Simulation summary

monoclinic Hf₂Y₂N₃ (C2/m) by DFT-r2SCAN -> states at the Fermi level 0.29 per eV per atom
cubic In₃Te₄ (P4̄3m) by r²SCAN+rVV10 (remark: metallic, and in good metals electrons carry most of the heat) -> bulk over shear modulus 7.50, longitudinal sound speed 2.05 km/s, transverse sound speed 0.69 km/s, mean sound speed 0.78 km/s, Debye temperature 70 K, minimum lattice thermal conductivity 0.17 W/(m K)
BiF5 (C2/c) by r²SCAN+rVV10 -> electron density of states mass 0.93 m_e, effective density of conduction states at 300 K 2.3e+19 per cm³, distance to the next conduction band 1.25 eV, hole mass 21 m_e, hole density of states mass 26 m_e, effective density of valence states at 300 K 3.3e+21 per cm³
monoclinic RhLa₂Te (P2₁/m) by r²SCAN+rVV10 -> mean Bader charge (La) 1.43 e, mean Bader charge (Rh) -1.63 e, mean Bader charge (Te) -1.24 e
SrMg3Ag2 (P6/mmm) by DFT-r2SCAN -> permittivity at 633 nm (ε1) -15, permittivity at 633 nm (ε2) 9.2
rhombohedral Sn₄Co₂Mg (R3̄m) by DFT-r2SCAN -> states at Fermi level with spin-orbit coupling 0.49 per eV per atom
tetragonal PdCoBaSb₂ (P4/nmm) by DFT-r2SCAN -> formation energy -0.60 eV/atom
hexagonal InFe₃Ge₂ (P6/mmm) by DFT-r2SCAN -> plasma frequency 2.27 eV, rms Fermi velocity 3.03 ×10⁵ m/s, resistivity times mean free path 31.6 ×10⁻¹⁶ Ω m², lowest plasma frequency 2.04 eV, highest plasma frequency 2.66 eV, resistivity times mean free path along best axis 25.4 ×10⁻¹⁶ Ω m²